[hybrid DFT (HSE06)] ε-nickel nitride, sulfur substitutional on nitrogen (S_N), 16.7% S: density of states within about 0.4 eV of the Fermi level = 0.323 states/eV per atom
[DFT-PBEsol] gamma′-trinickel aluminide, cobalt substitutional on aluminum (Co_Al), 1 in 8: density of states within about 0.4 eV of the Fermi level = 0.953 states/eV per atom, spin polarisation near the Fermi level = -33.15 %, net spin moment of the cell = 9.1 μB, largest spin moment on one atom = 1.948 μB
[vdW-DF3-opt1] La2Rh4AlGe3 (lanthanum rhodium aluminum germanide) (P-4m2), neutral aluminum on the lanthanum site (Al_La), 40-atom cell: density of states within about 0.4 eV of the Fermi level = 0.576 states/eV per atom
[DFT (r2SCAN)] AlZn2PdPt2Ti3 (Amm2) (remark: doubtful: the cells may be in different spin or electronic states, so their differences needn't come from the stated change): density of states within about 0.4 eV of the Fermi level = 0.612 states/eV per atom
[DFT (r2SCAN)] intermetallic CoNiAgCu (Pmm2), cadmium substitutional on silver (Cd_Ag), 1 in 8: density of states within about 0.4 eV of the Fermi level = 0.654 states/eV per atom, spin polarisation near the Fermi level = -52.14 %, net spin moment of the cell = 19.58 μB, largest spin moment on one atom = 2.056 μB
[optB88-vdW] ScRh6As4 (P-6m2), neutral Rh vacancy (4-fold site), 33-atom cell: density of states within about 0.4 eV of the Fermi level = 0.530 states/eV per atom
[hybrid DFT (HSE06)] PbGe5Se6 (P-62m): density of states within about 0.4 eV of the Fermi level = 0.086 states/eV per atom
[hybrid DFT (HSE06)] Au8Ga2Sb (gold gallium antimonide) (P-1), neutral gold monovacancy (V_Au) (8-fold site), 33-atom cell: density of states within about 0.4 eV of the Fermi level = 0.252 states/eV per atom
[hybrid DFT (HSE06)] La2Cr2C3 (lanthanum chromium carbide) (C2/m): density of states within about 0.4 eV of the Fermi level = 0.453 states/eV per atom
[HSE12s] intermetallic Y4Ag2InGa (R-3m), neutral yttrium monovacancy (V_Y) (14-fold site), 32-atom cell: density of states within about 0.4 eV of the Fermi level = 0.471 states/eV per atom
[DFT (r2SCAN)] Hf7TiC8 (hafnium titanium carbide) (C2/m), scandium substitutional on hafnium (Sc_Hf) (site 4 of 4), 14.3% Sc: density of states within about 0.4 eV of the Fermi level = 0.195 states/eV per atom
[MS-B86bl] Mo2V2Ge3Si5 (Amm2), zirconium substitutional on vanadium (Zr_V) (next to 3 Ge and 7 Si), 1 in 6: density of states within about 0.4 eV of the Fermi level = 0.341 states/eV per atom